First-principles data

r2SCAN with half a core hole predicts that an O atom (neighbours Ga at 1.83 Å (which has 4 O), In at 2.07 Å (6 O), In at 2.21 Å (6 O)) in amorphous oxide with a metal composition of In:Ga:Zn = 2:3:1 (pristine, quenched model 3, 1 eV broadening, energies calibrated against the measured ZnO peak) (remark: not checked against measurements; a learned potential made the glass) has an O K-edge σ_abs at peak 1 of 3 of 0.74 Mb, a σ_abs at O K-edge peak 2 of 3 of 1.40 Mb and an oxygen K-edge X-ray absorption cross section at peak 3 of 3 of 0.42 Mb.
rev-vdW-DF2 gives the band of the antisymmetric W-F stretch of F bonded to Ru and W (the lower in wavenumber of 2 such; one mode per cell) at the reacting site after the step WF6 → WF5* + F* on clean Ru(0001) (supercell cross-section 1.0 nm²) (remark: not checked against measurements; the product may have lower forms) an infrared band strength per cell for out-of-plane polarisation of 0.1 km/mol.
HSE06-D3//r2SCAN+rVV10 gives C2H4 adsorbed on chlorinated m-HfO2(-111) (2.3 nm⁻² terminal Cl, 6.9 nm⁻² bridging Cl) (0.76 intact molecules per nm²) (remark: not checked against measurements) an E_slab+ads − E_slab − E_ads,free of -0.31 eV.
detailed balance with unit sticking on rev-vdW-DF2 predicts that CHCCHCO adsorbed on Rh(100) (remark: this method missed its lab check on binding energies) has a log10(k_des/s⁻¹) at 200 °C of -28.6, a log10(k_des/s⁻¹) at 300 °C of -20.3 and a log10(k_des/s⁻¹) at 400 °C of -14.4.
DD-PBE0 on r2SCAN+rVV10 geometries gives Sr4Hf3O10 in the Ruddlesden-Popper structure ((001)-oriented film under -2% biaxial strain, space group P21/c) (remark: not checked against measurements; the Ruddlesden-Popper cell can't hold tilts that may lower it) a calculated band gap Eg of 6.48 eV.
r²SCAN gives interstitial Cu at the full screw dislocation core in CdTe (cadmium telluride) (F-43m, #216) (Burgers vector 1/2⟨110⟩, line along ⟨110⟩, core structure: shuffle set, in the middle of a six-membered ring, one defect per 18.5 Å of line) (remark: this method missed its lab check in Si; the core shifts or is rebuilt, so it depends on the defects' spacing) a segregation energy to the dislocation with EF at VBM + 0.12 eV, sign chosen so that positive means attraction of 0.53 eV and a segregation energy to the dislocation with EF at VBM + 1.07 eV, sign chosen so that positive means attraction of 0.53 eV.
RPBE on rescaled rev-vdW-DF2 geometries gives a single Rh_Mo defect on a site 4.0 Å under the stepped (321) surface of Mo (remark: the same calculation in rev-vdW-DF2 missed its lab check on pure metals) an energy to replace one molybdenum atom with rhodium using the elemental solids as reservoirs of 0.46 eV.
optB88-vdW//rev-vdW-DF2 predicts that the elementary step SiH(CH3)3* + * → Si(CH3)3* + H* on Ni(111) (remark: not checked against measurements) has an energy change of the surface reaction, each species adsorbed on its own of -0.92 eV.
r2SCAN+rVV10 predicts that a top Ga atom (originally bonded to 3 O) carrying 3 Cl and 1 N2H4 (the surface has 3 H on its O atoms) on clean (010)-oriented β-Ga2O3 slab (1.37 nm^2 surface supercell) (remark: a state may be metastable; the surface is metastable, as it has a lower form) has an atomic charge of Ga from Bader analysis of 1.84 e, a summed ligand Bader charge of -1.72 e, an outward atomic displacement of Ga of 1.88 angstrom, a shortest bond distance from the Ga atom to the surface of 1.90 angstrom and a no. of Ga-surface bonds left of 2.
RPBE//rev-vdW-DF2 gives the reaction O2* → 2 O* on Al/Cu-terminated θ-CuAl2(101) (remark: it probably has a faster way to split) a forward barrier Ea,fwd, referenced to the adsorbed reactant of 0.07 eV and a saddle-point energy with respect to the gaseous reactant of -2.27 eV.
rev-vdW-DF2 on r2SCAN+rVV10 geometries predicts that one HCl molecule in non-crystalline GeSe2 (at the migration bottleneck of one glass model, centred 2.19 Å from the nearest atom before gas insertion, tightest contact 2.04 Å from guest H to host Se) (remark: not checked against measurements; a learned potential made the glass) has a permeation energy barrier ΔE_perm (top of the easiest pathway through the glass, with the free gas as zero) of 0.38 eV and an activation energy for diffusion, from the most stable site to the top of the easiest path through the glass of 0.86 eV.
rev-vdW-DF2 gives an ordered monolayer of the alcohol C4H10O (R-OH → RO* + ½ H2, R = butyl) on clean Ag(111) (coverage 3.97 molecules nm⁻², 2 per surface cell) (remark: not checked against measurements) a ΔE_rxn per molecule (vs uncoated surface + gas, negative if favourable) of -0.02 eV, an areal reaction energy ΔE/A (uncoated surface and gas as reference, ΔE < 0 favorable) of -0.1 eV/nm² and a bare-surface work function Φ0 of 4.77 eV.
r2SCAN+rVV10 predicts that the reaction O-Ta(NtBu)(NEt2)2* + H2O → O-Ta(NtBu)(NEt2)(OH)* + HNEt2 (co-reactant's ligand exchange; following O-H* + Ta(NtBu)(NEt2)3 → O-Ta(NtBu)(NEt2)2* + HNEt2; the grafted Ta is bonded to one O and two OH of the surface) on hydroxylated α-Al2O3(0001) with 15.3 bridging OH per nm² (slab area 1.37 nm² per cell) has a calculated gap between the highest occupied and lowest unoccupied levels of the unreacted thin slab (surface states included) of 3.72 eV, a calculated energy gap of the thin slab including surface states at the reaction's saddle point of 4.14 eV and a calculated electronic gap of the thin slab model with its surface states following the reaction and release of any volatile product of 4.10 eV.
RPBE//r2SCAN+rVV10 predicts that the reaction NH3(g) → N(surface) + 3/2 H2(g) on TiSi2(C54)(001), rearranged from the bare surface, at 15.3 adsorbed N per nm² (1.57 nm^2 surface supercell) (remark: not checked against measurements; a rebuilt layer, which a real surface needn't reach) has a mean energy change of the reaction on going from zero to this coverage of -0.21 eV.
HSE predicts that Be on Al's site next to Zn on Al's site in wurtzite AlN (P63mc) (in its lowest form at each charge) (remark: the pair may not be bound; not checked against measurements) has a relaxation volume for q = -2, EF at the VBM of 0.7 Å3, a ΔV_rel (q = -2, EF = EC) of -13.3 Å3, a biaxial strain coefficient of the formation energy ((001) plane, tensile strain positive) in charge state -2, Fermi energy at the valence-band maximum of -217 meV/%, a strain derivative of the defect formation energy for uniaxial stress along [100] (tensile strain positive), charge state -2, EF at the VBM, minimum over defect orientations of -79 meV/% and a maximum strain derivative of the defect formation energy over orientations, uniaxial tension along [100], charge state -2, Fermi level at the VBM of -76 meV/%.
HSE06-D3(BJ)//r2SCAN+rVV10 gives the reaction O-H* + O-B(NMe2)2* → (O)2B(NMe2)* + HNMe2 (later ligand exchange; following O-H* + B(NMe2)3 → O-B(NMe2)2* + HNMe2; the grafted B is bonded to one O of the surface) on amorphous SiO2 with 4.1 OH per nm² (1.45 nm² cell) (remark: r2SCAN+rVV10 missed its lab check on barriers; one patch of a glass that a learned potential made) an activation energy of 0.68 eV and a reverse activation barrier Ea,r with respect to the adsorbed products of 0.92 eV.
RPBE//rev-vdW-DF2 gives the Co–H bond cleavage CoH* → Co* + H* on the Co/Si-terminated (110) face of CoSi2 a forward barrier Ea,fwd, referenced to the adsorbed reactant of 0.30 eV.
LAK on r2SCAN geometries predicts that an O atom (bonded to 1 In and 2 Ga; 3.96 Å from the defect) at an O vacancy holding two H (charge +2; as one H on metal and a hydroxyl; the missing O was bonded to 1 In and 2 Ga; nearest metals Ga at 1.8 Å, Ga at 1.9 Å, In at 2.3 Å, Ga at 3.1 Å and Ga at 3.3 Å) in amorphous In-Ga-O with In:Ga = 1:5 (remark: such values missed their lab check; a learned potential made the glass) has a C_Q (e²qQ/h) of ¹⁷O of 4.21 MHz.
r²SCAN gives a Zn atom (bonded to 3 O and 1 H; to 3 O without the defect; 1.74 Å from the defect) at interstitial H (charge -1; as H on metal; nearest metals Ga at 1.6 Å, Zn at 1.7 Å, Zn at 2.8 Å, Ga at 3.1 Å and Zn at 3.4 Å) in amorphous Ga-Zn-O with Ga:Zn = 1:2 (remark: not checked against measurements; a learned potential made the glass; usually not the lowest form at this charge; includes a lasting rearrangement of the glass; without the cell's charged background, about 0.2 eV higher per unit of positive charge; with the core hole its sign may differ) an initial-state chemical shift of the Zn 1s binding energy from its mean in the defect-free film of 0.08 eV and a ΔEB(Zn 1s, initial state) with respect to the same site in the defect-free cell of -0.43 eV.
r2SCAN+rVV10 gives the reaction Si-C + H2S → Si-SH + H-C of one molecule with one Si-C bond in amorphous organosilicate dielectric (SiCOH) with a CH2 bridge fraction of 0.25 (model composition Si32C16O48H32) (for one representative 1.85 Å Si–C bond, attacked Si coordinated by 2 O and 2 C, leaving C by 2 H and 2 Si, at 110°, 110° and 111° to the breaking bond) (remark: the glass is a bond-switching model) a zero-point energy correction to the pre-reaction complex energy (relative to the free gas and the empty glass) of 0.06 eV, a ΔE_ZPE at the TS (vs. free gas + empty glass) of 0.03 eV and a ZPE(products) − ZPE(free reactant molecule) − ZPE(empty glass) of 0.15 eV.
GGA-PBEsol gives the band of the O-H stretch of OH bonded to Ga (2 modes per cell) at the reacting site before the step O-H* + O-AlCl2* → (O)2AlCl* + HCl (earlier: AlCl3 monomer binds at O-H and loses Cl as HCl) on amorphous InGaZnO4 with 6.9 OH per nm² (1.2 nm² cell) (remark: such values missed their lab check in r2SCAN+rVV10; one small patch, and a learned potential made the glass; other bonds also changed, which the equation doesn't show) an intensity-weighted ⟨ν̃_harm⟩ of 3702 cm⁻¹.
r²SCAN gives an O atom (bonded to 3 In and 1 Zn; 2.93 Å from the defect) at an O vacancy (charge +2; the missing O was bonded to 4 In; nearest metals In at 2.3 Å, In at 2.5 Å, In at 2.6 Å, Zn at 3.2 Å and In at 3.4 Å) in amorphous In-Ga-Zn oxide (In:Ga:Zn = 4:2:3) (remark: such values missed their lab check; a learned potential made the glass) a C_Q (e²qQ/h) of ¹⁷O of 2.95 MHz and an EFG tensor asymmetry of 0.19.
LC-ωPBE-D3(BJ)/SMD//B3LYP-D4 gives the aqueous cleavage of the Ge-Si bond of Ge(OH)3-SiH3 (a cluster model of SiGe) by NH2O⁻ (3 further explicit waters, etchant at 1 mol/L, associative path) (remark: this method missed its lab check; the change with temperature is unreliable; B3LYP-D4 and ωB97M-V disagree, so the saddle may be misplaced; ωB97M-V's barriers for Ge and SiGe are far above those from measured etch rates) a decadic logarithm of the Eyring–Polanyi rate per bond in s⁻¹ at 80 °C with etchant at 1 mol dm⁻³ of -4.6.
r2SCAN + T-matrix and Boltzmann transport predicts that Nb_Ge in diamond-cubic germanium (1E20 defects/cm3 of charge +1, Nb shifted off its lattice site (interstitial-like, adjacent vacancy), phonon scattering by carriers not included) (remark: this method missed its lab check on dopants that give free carriers; rough, as its electronic state depends on the k-points) has a κph at 300 K for a 20 nm phonon-boundary scattering length of 5.11 W/(m·K), a κph at 300 K for a 100 nm phonon-boundary scattering length of 8.41 W/(m·K) and a κph at 300 K for a 1000 nm phonon-boundary scattering length of 14.2 W/(m·K).
LAK on r2SCAN geometries gives an O atom (bonded to 2 In and 1 Ga; 3.01 Å from the defect) at an O vacancy holding one H (charge +1; as H on metal; the missing O was bonded to 2 In and 1 Ga; nearest metals Ga at 1.9 Å, In at 2.3 Å, In at 2.3 Å, Zn at 3.0 Å and In at 3.7 Å) in amorphous oxide with a metal composition of In:Ga:Zn = 1:2:1 (remark: such values missed their lab check; a learned potential made the glass) a C_Q (e²qQ/h) of ¹⁷O of 5.98 MHz.
HSE gives Ti on Mg's site next to a vacancy of Mg in MgO (Fm-3m) (charge -1, spin 1/2, about Cs symmetry, nucleus: O with 1 Ti at 2.10 Å and 5 Mg at 2.11 to 2.12 Å, 2.1 Å from the atom with the most spin, mean of 2 alike) an isotropic part of the ¹⁷O hyperfine tensor of 0.64 MHz, an A_dip(¹⁷O) (A∥ = A_iso + 2A_dip) of -3.81 MHz, an electric quadrupole interaction constant eQV_zz/h of O-17 of 0.80 MHz, an asymmetry parameter of the electric-field-gradient (EFG) tensor of 0.79, a spin density integrated over the atom's Voronoi cell of 0.027 electrons and an atomic p spin population ρp (PAW sphere) of 0.009 electrons.
LAK on r2SCAN geometries gives an O atom (bonded to 1 In, 1 Ga and 1 Zn; to 1 Ga and 2 Zn without the defect; 2.56 Å from the defect) at an O vacancy holding two H (charge 0; as two H on metals; the missing O was bonded to 2 In, 1 Ga and 1 Zn; nearest metals In at 2.0 Å, In at 2.2 Å, Ga at 2.3 Å, Zn at 2.8 Å and Ga at 3.3 Å) in amorphous In-Ga-Zn oxide (In:Ga:Zn = 3:1:2) (remark: such values missed their lab check; a learned potential made the glass; includes a lasting rearrangement of the glass) a C_Q (e²qQ/h) of ¹⁷O of 4.30 MHz.
r2SCAN ΔSCF on r2SCAN+rVV10 geometries predicts that a surface O atom (bonded to 2 Ta, and to Zr of the adsorbate; 1.6 Å below the adsorbate-free surface's top heavy atom) beside the adsorbed product of the step O-H* + Zr(NEtMe)4 → O-Zr(NEtMe)3* + HNEtMe on Ta2O5 (amorphous, 4.7 surface OH per nm²) (0.79 nm⁻² coverage) (remark: its lab check passed, but had no case like this; one small patch, and a learned potential made the glass; the surface is metastable, as it has a lower form; the product may have lower forms) has an O 1s BE (vs. E_vac of the adsorbate-free surface, one-point calibration to experiment) of 534.97 eV, an O 1s binding energy shift relative to the substrate peak of -0.26 eV, an initial-state term of ΔEB(O 1s) relative to the substrate line of -0.23 eV and a final-state component of the O 1s CLS (referenced to the substrate line) of -0.03 eV.
r2SCAN+rVV10 gives dicobalt hexacarbonyl tert-butylacetylene adsorbed on bare TiN(111), ending in Ti (0.68 intact molecules per nm²) (remark: partly dissociated, with a bond stretched by over 18%; may include a change of the slab's magnetic state; the slab's magnetism is unchecked; the slab's magnetism is probably much exaggerated; at best metastable, as a reacted form is lower in r2SCAN+rVV10) a q_ads (Bader, net) of -6.88 e, a change in surface work function due to the adsorbate of 0.21 eV and an adsorbate magnetic moment, Hirshfeld spin analysis, magnitude of 0.03 μ_B.
HISS predicts that Fe on Ti's site in anatase TiO2 (I41/amd) (net spin 5 μB at charge -1 and 4 μB at charge -2) has a total mass-weighted distortion ΔQ (-1/-2) of 1.10 amu^½ Å and a largest single-atom relaxation between charge states -1 and -2 of 0.08 angstrom.
r2SCAN molecular dynamics predicts that one impact of a neutral 5 eV F atom on clean W(110) (incident at 90° to the surface plane, undeflected path 0.87 and 0.84 Å from W atoms at the top and 2.1 Å below it, respectively, target temperature 0 K, depth increasing inward from the highest host atom) (remark: one trajectory, not a mean) has a r(projectile–nearest atom) at t = 39 fs of 2.04 angstrom, a r(projectile–nearest atom) at t = 46 fs of 2.25 angstrom, a r(projectile–nearest atom) at t = 75.8 fs of 2.30 angstrom, a r(projectile–nearest atom) at t = 106.2 fs of 2.25 angstrom, a r(projectile–nearest atom) at t = 138.7 fs of 1.83 angstrom and a r(projectile–nearest atom) at t = 177.8 fs of 4.09 angstrom.
HSE06 on r2SCAN geometries predicts that an O atom (bonded to 3 In and 1 Zn; 2.83 Å from the defect) at an O vacancy (charge +2; the missing O was bonded to 1 In and 3 Zn; nearest metals Zn at 1.9 Å, Zn at 2.1 Å, In at 2.5 Å, Zn at 2.6 Å and Zn at 3.1 Å) in amorphous oxide with a metal composition of In:Ga:Zn = 2:1:3 (remark: such values missed their lab check; a learned potential made the glass) has a C_Q (e²qQ/h) of ¹⁷O of 1.91 MHz.